Mg3ZnIn(001) surface (C2/m, no. 12), 9.3 Å film by SCAN+rVV10 -> WF 4.3 eV
IrIn2(110) surface (Fm-3m, no. 225), 4.5 Å film by LDA -> WF 4.5 eV
SrY4In5(101) surface (P4/mmm, no. 123), 11.1 Å film by r²SCAN -> WF 3.3 eV
ThBrCl (P21/m), sheet, 2 layers by rev-vdW-DF2 -> WF 4.8 eV